Q: What does r2SCAN+U, scaled to measurement give for Sr2CaF6 (space group #151)?
A: The energy of Mn²⁺'s emission from r2SCAN+U is 2.38 eV.

Q: What does r2SCAN+U, scaled to measurement give for PbCdBr4 (space group P212121)?
A: The energy of Mn²⁺'s emission from r2SCAN+U is 2.29 eV.

Q: What does r2SCAN+U, scaled to measurement give for Mg3HgB6O13 (space group Cmc21)?
A: The energy of Mn²⁺'s emission from r2SCAN+U is 2.28 eV.

Task: estimate the r2SCAN+U, scaled to measurement result for RbMgBO3 (space group #12).
Answer: energy of Mn²⁺'s emission from r2SCAN+U 2.23 eV

Task: estimate the r2SCAN+U, scaled to measurement result for Ca2LaMg2Ge2O8(AsO4) (space group I41/acd) (ion: Mn2+).
Answer: energy of Mn²⁺'s emission from r2SCAN+U 1.56 eV

Q: What does r2SCAN+U, scaled to measurement give for Ca6ZrO8 (space group #225)?
A: The energy of Mn²⁺'s emission from r2SCAN+U is 2.04 eV.

Q: What does r2SCAN+U, scaled to measurement give for Cs3ZnF5 (space group #140)?
A: The energy of Mn²⁺'s emission from r2SCAN+U is 2.16 eV.

Task: estimate the r2SCAN+U, scaled to measurement result for PbCd2Br6 (space group #166).
Answer: energy of Mn²⁺'s emission from r2SCAN+U 1.92 eV

Q: What does r2SCAN+U, scaled to measurement give for Sr2MgTaO5F (space group #8) (ion: Mn2+)?
A: The energy of Mn²⁺'s emission from r2SCAN+U is 1.64 eV.

Q: What does r2SCAN+U, scaled to measurement give for MgZnSnO4 (space group #122) (ion: Mn2+)?
A: The energy of Mn²⁺'s emission from r2SCAN+U is 2.51 eV.

Q: What does r2SCAN+U, scaled to measurement give for AgCdAsS3 (space group #95) (ion: Mn2+)?
A: The energy of Mn²⁺'s emission from r2SCAN+U is 1.51 eV.

Task: estimate the r2SCAN+U, scaled to measurement result for MgBe2(PO4)2 (space group #14).
Answer: energy of Mn²⁺'s emission from r2SCAN+U 1.87 eV

Q: What does r2SCAN+U, scaled to measurement give for ordered Mg0.75Zn0.25O (space group #139) (ion: Mn2+, site: Mg)?
A: The energy of Mn²⁺'s emission from r2SCAN+U is 1.70 eV.

Task: estimate the r2SCAN+U, scaled to measurement result for Mg2ZnO3 (space group Pnma).
Answer: energy of Mn²⁺'s emission from r2SCAN+U 1.67 eV

Q: What does r2SCAN+U, scaled to measurement give for Ag2ZnBr4 (space group #227)?
A: The energy of Mn²⁺'s emission from r2SCAN+U is 2.46 eV.

Task: estimate the r2SCAN+U, scaled to measurement result for Zn2SCl2 (space group #119).
Answer: energy of Mn²⁺'s emission from r2SCAN+U 2.36 eV

Task: estimate the r2SCAN+U, scaled to measurement result for Ca3Ta2O8 (space group #88).
Answer: energy of Mn²⁺'s emission from r2SCAN+U 2.39 eV

Task: estimate the r2SCAN+U, scaled to measurement result for CdI2-type MgCl2.
Answer: energy of Mn²⁺'s emission from r2SCAN+U 1.91 eV

Task: estimate the r2SCAN+U, scaled to measurement result for Sr2CaO3 (space group #164).
Answer: energy of Mn²⁺'s emission from r2SCAN+U 2.08 eV

Task: estimate the r2SCAN+U, scaled to measurement result for Zn5OS4 (space group #1).
Answer: energy of Mn²⁺'s emission from r2SCAN+U 2.24 eV

Q: What does r2SCAN+U, scaled to measurement give for CsMgTeBr (space group P-42m)?
A: The energy of Mn²⁺'s emission from r2SCAN+U is 2.34 eV.

Task: estimate the r2SCAN+U, scaled to measurement result for NaMgZnBeScSe5 (space group #1).
Answer: energy of Mn²⁺'s emission from r2SCAN+U 1.80 eV